Task: estimate the r2SCAN meta-GGA result for the Ti4CoPd (110) surface (P4/mmm) (8.5 Å slab).
Answer: electronic density of states near the Fermi level (within about 0.2 eV) 0.912 states/eV per atom, spin polarization P close to the Fermi level 5.82 % and largest on-site spin moment 1.304 μB

Task: estimate the DFT (PBEsol) result for the V2MoB4 (100) surface (Immm) (4.5 Å slab).
Answer: electronic density of states near the Fermi level (within about 0.2 eV) 0.348 states/eV per atom

Task: estimate the SOGGA result for the MgHfZn2 (110) surface (Fm-3m) (6.9 Å slab).
Answer: electronic density of states near the Fermi level (within about 0.2 eV) 0.554 states/eV per atom

Task: estimate the HSE06 hybrid DFT result for the BaAg2 (11-20) surface (P6/mmm) (14.4 Å slab).
Answer: electronic density of states near the Fermi level (within about 0.2 eV) 0.298 states/eV per atom